1. kesterite-type Cu2ZnSiTe4: HSE06 with spin-orbit coupling valley splitting of the valence edge in HSE06 0.000 meV, excess of the least direct gap over the band gap with spin-orbit coupling in HSE06 0.20 eV
2. Sr3GaSbO7 [I4mm, #107]: HSE06 with spin-orbit coupling valley splitting of the valence edge in HSE06 0.000 meV
3. (H3O)2TiF6 [P321, #150]: HSE06 with spin-orbit coupling valley splitting of the valence edge in HSE06 0.000 meV, share of Rashba's pattern in the conduction edge's spins in HSE06 0.00 %, share of Rashba's pattern in the valence edge's spins in HSE06 0.00 %
4. BiCuO2 [P21/m, #11]: HSE06 with spin-orbit coupling valley splitting of the valence edge in HSE06 0.000 meV, share of Rashba's pattern in the conduction edge's spins in HSE06 0.00 %, share of Rashba's pattern in the valence edge's spins in HSE06 0.00 %